First-principles data

Heusler Ni₂ZnGe | rSCAN | computed band gap: 0.00 eV
RbKCd2As2 (P-3m1), on the lattice of RbKCd2P2 | rSCAN | computed band gap: 0.38 eV
CdGaSn₂ (P4/mmm), with the lattice vectors of InGaSn₂ | HISS | computed band gap: 0.00 eV
ordered Mg₀.₆Zn₀.₄Se₀.₄Te₀.₆ (R3m), ε_biax = +1% in the (101̄0) plane | DD-RSH-CAM | computed band gap: 2.30 eV
AgHg₂Cu₃ (P3̄m1) | r²SCAN | computed band gap: 0.00 eV
Cd4SSe3 (Pmmm), on the lattice of Sn4SSe3 | PBEsol | computed band gap: 0.00 eV
BaNiGe (Pnma) | r²SCAN | computed band gap: 0.00 eV
InGaTe₃ (Cmc2₁), under uniaxial strain of +3% in the [100] direction | rVV10 | computed band gap: 0.00 eV
ordered CdS₀.₂₅Se₀.₅Te₀.₂₅ (P2/m) | HISS | computed band gap: 0.00 eV
Rb₂HfIBr₅ (I4mm) | DD-RSH-CAM | computed band gap: 5.21 eV
K₂TiO₃ (Imm2) | HSE06 | computed band gap: 5.00 eV
Mg2Si2PSbAs2 (C2), +3% biaxial strain in the (001) plane | vdW-DF3-opt1 | computed band gap: 0.92 eV
Be2Si2P3Sb (C2) | WC | computed band gap: 0.68 eV
NbNiSn (P6₃/mmc) | HSE06 | computed band gap: 0.00 eV
W₃Se₂Te₄ (P3m1) | M05-2X | computed band gap: 2.42 eV
BaYPt2 (P4/mmm) | PBEsol | computed band gap: 0.00 eV
AsFCl2 (Cm), at 4.5 GPa | DD-RSH-CAM | computed band gap: 4.82 eV
CsAgBr₂ (R3̄m) | HSE06 | computed band gap: 3.55 eV
CdBiSbF₈ (Cm), with the lattice vectors of MgBiSbF₈ | DD-RSH-CAM | computed band gap: 7.47 eV
SrPt₃Ag₂ (P6/mmm) | r²SCAN | computed band gap: 0.00 eV
CaIn₂Zn₂ (Fmmm) | PBEsol | computed band gap: 0.00 eV
MgZn3S2Se2 (R3m) | HSE06 | computed band gap: 0.53 eV
chalcopyrite ZnSnN2 (I-42d), at 2.5 GPa | evGW0@r²SCAN | computed band gap: 1.03 eV
Nb₄B₂SnTe (P6̄m2), under uniaxial strain of +2.4% in the [112̄0] direction | r²SCAN | computed band gap: 0.00 eV
TiP (R3m) | LDA | computed band gap: 0.00 eV
TiTa₂W₃ (P3̄m1) | WC | computed band gap: 0.00 eV
BaTiAsPS₈ (P3) | HSE06 | computed band gap: 1.48 eV
BiSbV₂O₈ (P2), ε_biax = +4.5% in the (100) plane | LDA | computed band gap: 2.52 eV
Ga3Al3P4Bi2 (Pmm2) | AM05 | computed band gap: 0.18 eV
NiPdAg₂O₄ (P2/m), ε_biax = +2% in the (001) plane | PBEsol | computed band gap: 0.00 eV
ordered Cd₀.₅Zn₀.₅S₀.₂₅Te₀.₇₅ (P3m1) | WC | computed band gap: 0.00 eV
MgScPtZn (F-43m) | HSE06 | computed band gap: 0.00 eV